Calculated properties

Dion–Jacobson layered perovskite CsBiNb2O7, (210) slab, outermost layer a half layer of O, subsurface NbO2
functional: r2SCAN meta-GGA
occupied surface-state energy relative to the VBM: 0.49 eV
average surface stress (fxx + fyy)/2 (positive in tension): -0.1 N/m

bixbyite In2O3 (Ia-3), complex of a substitutional W impurity at the In site and the H interstitial
functional: HSE06 hybrid DFT
Eb for Fermi level at the host's own trapped hole's level (isolated defects minus complex): -0.89 eV
Eb for Fermi level in the middle of the gap (isolated defects minus complex): -0.89 eV
Eb for Fermi level at the conduction band minimum (isolated defects minus complex): -0.36 eV
Eb for neutral defects (isolated defects minus complex): -0.36 eV

quartz-type BAsO4 (P3_121), H interstitial
functional: r2SCAN with HSE06 band edges
no-phonon line energy for hole trapping by the defect in charge state -1: 3.74 eV
Franck–Condon relaxation energy on hole trapping by the -1 charge state: 1.47 eV
average phonon energy for hole capture in charge state -1: 69 meV
lower limit of the Huang-Rhys parameter for hole capture at q = -1: 21.4
classical hole capture barrier from the configuration coordinate diagram (initial charge -1): 0.88 eV
luminescence band maximum for radiative capture of a hole by the defect with charge -1: 2.28 eV

Ba2MgMoO6 (Fm-3m), (100) slab, outermost layer a half layer of Ba, subsurface O
functional: r2SCAN meta-GGA
E_surf: 1.15 J m-2

BeSnP2 (I-42d), Al on Be's site
functional: r2SCAN with HSE06 band edges
(+/0) level relative to the valence band maximum: 1.61 eV
(+/0) level's depth below the conduction band minimum: 0.03 eV

stannite Cu2MnSnSe4, (001) slab, outermost layer a half layer of Cu, subsurface 2 Se, pattern: 1 of 2 that end so
functional: r2SCAN meta-GGA
Δz of surface Cu (positive away from the slab center): -1.25 Å

SbTe (Imm2)
functional: r2SCAN+rVV10
E_exfol: 21.5 meV/Å²
E_exf: 96 meV/atom
monolayer WF: 4.84 eV
layer thickness z_max − z_min from atomic coordinates: 4.21 Å
layer-to-layer distance in the crystal: 7.52 Å

Ag2CuSbS4 (I-42m), (110) slab, outermost layer CuSbS2, subsurface Ag2S2
functional: r2SCAN meta-GGA
WF: 5.66 eV

ordered InAs0.75P0.25 (Pmm2), (010) slab, outermost layer InP, subsurface InAs, from the bulk band edges
functional: HSE06 hybrid DFT
VBM depth below vacuum: 5.31 eV

YBiO4 (P2/c), H interstitial, in equilibrium with the phases into which the crystal would decompose
functional: r2SCAN with HSE06 band edges
ΔEf(q = +1) with the Fermi energy at the VBM: -1.30 eV
ΔEf(q = 0) with the Fermi energy at the VBM: 0.85 eV
ΔEf(q = -1) with the Fermi energy at the VBM: 3.78 eV

LaIrSi-type BaPtAs, neutral Pt vacancy defect, Pt-rich
functional: r2SCAN+rVV10
energy of formation with atoms fixed at their unrelaxed positions: 1.51 eV
net magnetic moment change Δμ: 0.0 Bohr magnetons

monoclinic ZrO2, complex of a substitutional Ca impurity at the Zr site and a substitutional Nb impurity at the Zr site
functional: r2SCAN meta-GGA
Eb for Ca_Zr^2- + Nb_Zr^+ -> (Ca_Zr–Nb_Zr)^- (isolated defects minus complex): 0.54 eV
Eb for Ca_Zr^2- + Nb_Zr^0 -> (Ca_Zr–Nb_Zr)^2- (isolated defects minus complex): 0.14 eV
Eb for Ca_Zr^2- + Nb_Zr^- -> (Ca_Zr–Nb_Zr)^3- (isolated defects minus complex): -0.25 eV